Calculated properties

We ran r2SCAN+rVV10 on the band of the antisymmetric C-H stretch of CH3 bonded to N (the 4th highest in wavenumber of 4 such; 4 modes per cell) at the reacting site after the step Hf(NEtMe)4 → Hf(NEtMe)3* + NEtMe* on bare α-quartz SiO2(0001), closed by siloxane bridges (1.4 nm² cell) (remark: such values missed their lab check in r2SCAN+rVV10; the product may have lower forms) and found that its harmonic frequency ω of the band's lowest-frequency mode is 2968 1/cm and its harmonic vibrational frequency of the band's highest mode is 3010 1/cm. We ran r2SCAN+rVV10 on In-doped wurtzite AlN with In on 8.33% of cation sites (stress-free, one quasi-random Al44In4N48 cell) (remark: this method missed its lab check) and found that its optical dielectric constant normal to the c-axis is 4.38 and its out-of-plane optical dielectric constant (parallel to c) is 4.58. When the ligand transfer F* + BCl3 → Cl* + BFCl2, which hands Cl to a top Zn atom (originally bonded to 4 F and 1 O; already with 1 Cl in place of as many F) on fluorinated wurtzite ZnO (10-10) surface with an F coverage of 11.9 nm⁻² (1.34 nm² cell) is calculated with r2SCAN+rVV10 (remark: the surface is metastable, as it has a lower form), the new Cl–Zn bond length in the product is 2.31 Å. We ran r2SCAN molecular dynamics on the recoil ejection of SiCl3 from the surface of Si0.5Ge0.5(100)-(2×1), with one H on each dimer atom, then modified (added HCl: 4.9 per nm²) (kick along the outward normal to the group SiCl3 as a whole, which has 1 Si-Ge bond to the surface and whose Si lies 1.18 Å below the highest atom, 1.22 nm² cell at 0 K, one trajectory after a recoil of 3.918 eV) and found that its potential energy gain after 22.79 fs is 0.55 eV, its potential energy gain after 46.99 fs is 1.29 eV, its potential energy gain after 77.79 fs is 2.08 eV, its potential energy gain after 121.79 fs is 2.87 eV and its potential energy gain after 200.99 fs is 3.46 eV.